Calculations on the reaction H2* + Cl* → HCl* + H* on Si-terminated C49-TiSi2(021) (axes a < c < b) with rev-vdW-DF2 yield a d(H–H) at the saddle point for the bond being cleaved of 0.86 Å, a forming H-Cl bond distance at the TS of 1.77 Å, a magnitude of the imaginary frequency at the transition state in the rigid-slab approximation of 377 1/cm, a q_ads(TS), net Bader charge of -0.67 e and a change in forward activation energy on including zero-point energy of 0.03 eV.
With G0W0@r2SCAN + r2SCAN relaxation energies, we obtain for H replacing P in zinc-blende boron phosphide (remark: a charge may not be stable; not converged with the cell's size; not checked against measurements) a double donor level (+1/+2) above Ev of 0.10 eV.